Computed values

Formula & Space group & Method & Remark & ΔH$_{mix}$ relative to Pt$_{2}$GeSi (Pmc21) and Pd$_{2}$GeSi (Pmc21) [meV/atom] \\
\hline
PdPt$_{3}$Ge$_{2}$Si$_{2}$ & Pm & r2SCAN meta-GGA & doubtful: it includes the strain energy of another functional's geometry & -5.205 \\
Pd$_{3}$PtGe$_{2}$Si$_{2}$ & Pm & r2SCAN meta-GGA & doubtful: it includes the strain energy of another functional's geometry & -12.34 \\